Simulation summary

GGA-PBEsol predicts that AlCu3In2O6 (C2/m, #12) (+3% biaxial strain parallel to (010)) has an atomic volume of 13 Å³/atom.

GGA-PBEsol gives YScIn2N4 (R-3m) (-3% uniaxial strain along [11-20]) an atomic volume of 12 Å³/atom.